CeEuF₆ (space group No. 225) by DFT-r2SCAN -> cell volume per atom 23 Å3/atom
Ca5MgGa4 (space group P4/mmm) by DFT-r2SCAN -> cell volume per atom 26 Å3/atom